Simulation summary

O14Pb5Ti5 (P1, triclinic) / r2SCAN+U+rVV10 / G-modulus 52 GPa / Young's modulus 131 GPa
C6H6ON2S2 (P21, monoclinic) / r2SCAN+rVV10 / G-modulus 5 GPa / Young's modulus 13 GPa
Ge2Te3 (C2/m, monoclinic) / r2SCAN+rVV10 / G-modulus 6 GPa / Young's modulus 15 GPa
Ni2Sc3 (P4/mbm, tetragonal) / r²SCAN / G-modulus 16 GPa / Young's modulus 45 GPa
InLa4Mg3 (R-3m, rhombohedral) / r²SCAN / G-modulus 21 GPa / Young's modulus 53 GPa
CdZn8Fe3(PO4)8 (P-1) / r2SCAN+U / G-modulus 32 GPa / Young's modulus 87 GPa
Sb2Se2Te (R3m, rhombohedral) / r2SCAN+rVV10 / G-modulus 21 GPa / Young's modulus 52 GPa
aurihydrargyrumite (Au6Hg5) / r²SCAN / G-modulus 22 GPa / Young's modulus 62 GPa
HfSi2Zr2 (P4/mbm, tetragonal) / r²SCAN / G-modulus 100 GPa / Young's modulus 243 GPa
Ti3TlC (Pm-3m) / r²SCAN / G-modulus 82 GPa / Young's modulus 209 GPa
Bi3GaS6 (Cmc21, orthorhombic) / r2SCAN+rVV10 / G-modulus 20 GPa / Young's modulus 54 GPa
ErInNi4 (F-43m, cubic) / r²SCAN / G-modulus 63 GPa / Young's modulus 165 GPa